Simulation summary

At the r2SCAN+SOC level, neutral antisite Sn on the Si sublattice (3-fold site) in GeSi₂C₂Sn in P6₃mc (relative to the pure elements, supercell of 36 atoms) (remark: doubtful: it includes the strain energy of another functional's geometry) shows an energy of formation of -0.17 eV. According to r2SCAN meta-GGA, PbSnSe₂(100) in Cmmm (10.6 Å thick) has a mean nearest-neighbour (NN) spacing of 2.906 Å, a slab thickness between the outermost nuclei of 8.704 Å and a smallest interatomic separation of 2.803 Å. At the r2SCAN meta-GGA level, a thin film exposing the (101̄0) face of Sr₃PdSn₃Bi₂ (~14 Å thick, indexed on the ordered crystal's axes, outermost Sr replaced by Eu) shows a net spin moment of 0.78 Bohr magnetons per atom. According to SG4, Mo₃W in Fm3̄m has a V/N of 15.5 Å³ per atom. According to DFT (PBEsol), Au replacing Cu in TiAgCu₄ in F4̄3m (1 in every 16 substituted) has a substitutional energy of 0.02 eV. At the HSE06 hybrid DFT level, ZrTiAg in P4/nmm (remark: doubtful: it includes the strain energy of another functional's geometry) shows a formation enthalpy of -0.05 eV atom⁻¹. According to HSE06 hybrid DFT, AgAuPdSn(110) in F4̄3m (9.2 Å thick) (remark: doubtful: it includes the strain energy of another functional's geometry) has a surface formation energy of 0.72 J/m². At the r2SCAN meta-GGA level, Co₅Al(101̄0) in P6̄2m (11.2 Å thick) shows a surface formation energy of 2.56 J/m².